Calculated properties

[LDA] Sn₂AuNiPd₄ (Pmmm) (remark: doubtful: it includes the strain energy of another functional's geometry): enthalpy of formation = -0.38 eV/atom
[PBEsol] Fe2Cu4SeS3 (Cm): enthalpy of formation = -0.24 eV/atom
[HSE06] K₂RbCsCl₄ (P2/m): enthalpy of formation = -2.05 eV/atom
[vdW-DF-cx] In₂YRbBr₆ (R3) (remark: doubtful: it includes the strain energy of another functional's geometry): enthalpy of formation = -1.66 eV/atom
[PBEsol] Ru2V2CN3 (Cmmm): enthalpy of formation = -0.11 eV/atom
[HSE06] Ti5Ni6Cu (Immm): enthalpy of formation = -0.30 eV/atom
[SevenNet-0 (machine-learned potential)] Co5AgCu (I4mm): enthalpy of formation = 0.16 eV/atom
[MACE-MPA-0 (machine-learned potential)] ScLaOTe₂ (P4/nmm): enthalpy of formation = -2.15 eV/atom